Simulation summary

When LiNbO3 (space group P4mm, tetragonal) (shear strain of +1.12% between the [001] and [110] directions) is calculated with revPBE (remark: doubtful: it relaxed to a cell whose proportions differ from the given one's by over 8%), the energy difference ΔE with respect to the unstrained lattice is 0.114 meV atom⁻¹ and the σ_shear is 0.237 GPa.
We ran GGA-PBE on W6Mo (space group R-3, rhombohedral) ((0001)-plane biaxial strain: +4.5%, cell clamped out of plane) and found that its energy difference ΔE with respect to the unstrained lattice is 124.0 meV atom⁻¹ and its average in-plane stress (σxx + σyy)/2 (tensile > 0) is 24.80 GPa.
When CuAlTe2 (space group P3m1, trigonal) (under biaxial strain of -1% in the (0001) plane) is calculated with GGA-PBEsol, the energy difference ΔE with respect to the unstrained lattice is 2.001 meV atom⁻¹ and the average in-plane stress (σxx + σyy)/2 (tensile > 0) is -1.139 GPa.
When orthorhombic SnSe (space group Pnma, orthorhombic) ([010] axis strained uniaxially by +2.25%) is calculated with LDA, the energy difference ΔE with respect to the unstrained lattice is 2.160 meV atom⁻¹ and the longitudinal stress in uniaxial tension (+) or compression (−) is 1.230 GPa.
When matlockite PbFCl ([001] axis strained uniaxially by -1.5%) is calculated with PET-OMAD-S (machine-learned potential), the energy difference ΔE with respect to the unstrained lattice is 0.548 meV atom⁻¹ and the longitudinal stress in uniaxial tension (+) or compression (−) is -0.592 GPa.
We ran PET-MAD-S 1.6 (machine-learned potential) on ZnBi (space group Pbca, orthorhombic) ((001)-plane biaxial strain: +4.5%, cell clamped out of plane) and found that its energy difference ΔE with respect to the unstrained lattice is 30.08 meV atom⁻¹ and its average in-plane stress (σxx + σyy)/2 (tensile > 0) is 3.576 GPa.
We ran GGA-PBEsol on CsRbSnF6 (space group P3m1) (+2% biaxial strain in the (10-10) plane) and found that its energy difference ΔE with respect to the unstrained lattice is 0.887 meV atom⁻¹ and its average in-plane stress (σxx + σyy)/2 (tensile > 0) is 0.683 GPa.
We ran MACE-MPA-0 (machine-learned potential) on orthorhombic NiGe (space group Pnma) (-2% biaxial strain in the (001) plane) and found that its energy difference ΔE with respect to the unstrained lattice is 6.359 meV atom⁻¹ and its average in-plane stress (σxx + σyy)/2 (tensile > 0) is -3.772 GPa.